Calculated properties

rhombohedral Al5P3As2 in No. 160
functional: GFN1-xTB (tight binding)
volume: 21 Å³ per atom